DFT-PBEsol run on KCo2SbAs (100) in I4mm, No. 107, 3.8 Å thick film finished: surface energy = 1.07 J/m2
EAM (force field) run on Pt3Pd2 (10-11) in R-3m, No. 166, 4.8 Å thick film finished: surface energy = 2.17 J/m2
DFT-PBE run on TaNb4N5 (001) in I4/m, No. 87, 8.7 Å thick film (remark: doubtful: it includes the strain energy of another functional's geometry) finished: surface energy = 1.08 J/m2
DFT (r2SCAN) run on NbAl5 (10-10) in P6322, No. 182, 13.0 Å thick film finished: surface energy = 1.80 J/m2
PET-OMat-S+D3(BJ) (machine-learned potential) run on InGaAs2 (11-20) in P3m1, No. 156, 8.3 Å thick film finished: surface energy = 0.61 J/m2
DFT-PBEsol run on zinc-blende InSb in F-43m, (110) surface, 11.6 Å film finished: surface energy = 0.45 J/m2
DFT (r2SCAN) run on Zr2AlC MAX phase (11-20) in P63/mmc, No. 194, 6.6 Å thick film finished: surface energy = 2.01 J/m2
DFT (LDA) run on Sc2InN3 (001) in Immm, No. 71, 19.4 Å thick film (remark: doubtful: it includes the strain energy of another functional's geometry) finished: surface energy = 3.03 J/m2
DFT-PBE run on VMoN2 (10-10) in P-3m1, No. 164, 9.6 Å thick film (remark: doubtful: it includes the strain energy of another functional's geometry) finished: surface energy = 2.08 J/m2
WC run on InGaBi2 (001) in P-4m2, No. 115, 4.8 Å thick film (remark: doubtful: it includes the strain energy of another functional's geometry) finished: surface energy = 0.35 J/m2
EAM (force field) run on W3Mo (010) in P21/m, No. 11, 4.4 Å thick film finished: surface energy = 2.45 J/m2
DFT-PBEsol run on IrSi2 (111) in Fm-3m, No. 225, 16.4 Å thick film finished: surface energy = 1.22 J/m2